When the band of the Si-N stretch of NH bonded to C and Si (mixed with the rock of SiH2 bonded to N and O; one mode per cell) at the reacting site before the step O-SiH2(NHtBu)* + H2O → O-SiH2(OH)* + tBuNH2 (earlier: SiH2(NHtBu)2 binds at O-H and loses NHtBu as tBuNH2) on amorphous InGaZnO₄ surface with 6.9 OH groups per nm² (1.2 nm² cell) is calculated with r²SCAN+rVV10 (remark: such values missed their lab check in r2SCAN+rVV10; one small patch, and a learned potential made the glass), the harmonic frequency is 618 cm⁻¹.